First-principles data

## bare W(110) versus amorphous TiO2 with 4.1 OH per nm², initial uptake of tetrakis(dimethylamido)hafnium after the inhibitor (dimethylamino)trimethylsilane (100 Pa; a full layer wherever it stays), precursor at 10 Pa
transition-state theory on optB88-vdW//r2SCAN+rVV10 (no better than guessing on published processes) results
remark: r2SCAN+rVV10 missed its lab check on sticking probabilities; first steps on ideal surfaces, not a film's selectivity; one patch of a glass that a learned potential made; this approach missed its lab check on selectivity; uptake on TiO2 is rough; uptake on W(110) may be too high
log10 of the uptake rate ratio of W(110) to TiO2 at 150 °C: 7.1
log10 of the uptake rate ratio of W(110) to TiO2 at 250 °C: 5.6
log10 of the uptake rate ratio of W(110) to TiO2 at 350 °C: 4.6

## cubic Nb in #229, exchange of a solute Mn atom with a neighboring Nb vacancy, 2.86 Å hop along (0.5, 0.5, 0.5) in fractional coordinates
r2SCAN + a wind-force scattering model results
remark: this method missed its lab check; its sign is often wrong in transition metals
electron-wind parameter K = ρZ_wind for I ∥ jump vector, counted negative when the wind drives the atom along the electron flow: 44 μΩ·cm

## gas-phase dissociative electron attachment e⁻ + InH(NEt2) → In(NEt2)⁻ + H
PBE0-D3(BJ)//ωB97X-D3(BJ) results
remark: not checked against measurements
thermochemical threshold E_th(0 K): 0.85 eV

## bare Ag(111) surface, ordered monolayer of the thiol C10H5F17S (R-SH → RS* + ½ H2, R = 1H,1H,2H,2H-perfluorodecyl), surface density 2.32 molecules per nm², 1 in each cell
rev-vdW-DF2 results
remark: not checked against measurements; without the metal adatoms that real thiolates bind
reaction energy per molecule relative to the uncoated surface and gas-phase molecules (negative = favorable): -1.38 eV
ΔE_rxn per unit area (vs uncoated surface + gas, negative if exothermic): -3.2 eV/nm²